DFT results

Within DFT (r2SCAN), In diffusion along the coincidence interface of Cu(111) with Ti-terminated TiN(111) (matched at 4:3 surface cells, rotated by 30°, TiN strained by -2.4% and -2.4%) (remark: this method missed its lab check; an idealized interface) is found to have an energy penalty for substitutional occupancy by In relative to its most stable state there of 0.00 eV and an energy of substitutional In paired with an Cu-site vacancy, relative to the lowest-energy In state there of 0.45 eV.